First-principles data

a-SiO2 (4.1 OH/nm²), reaction C11H19O2* + H* → Hthd at a full inhibitor layer of 2,2,6,6-tetramethyl-3,5-heptanedione (enol) (bound by Hthd + OH* → C11H19O2* + H2O; 1.4 per nm²), A = 1.45 nm² per cell by optB88-vdW//r²SCAN+rVV10 (remark: r2SCAN+rVV10 missed its lab check on layers' densities and losses; one patch of a glass that a learned potential made; the reference surface relaxed to a lower form; the slab has a lower form) → activation barrier 2.26 eV, reaction energy (to the adsorbed products) 2.09 eV, reaction energy (to the separated products) 3.61 eV, desorption energy of the gaseous product 1.52 eV
amorphous indium gallium oxide (In:Ga = 3:1 in atomic ratio) with interstitial hydrogen, site average, O bonded to 3×In + 1×Ga by r2SCAN (remark: a learned potential made the glass; not checked against measurements) → energy relative to the average O site (charge +1) 0.20 eV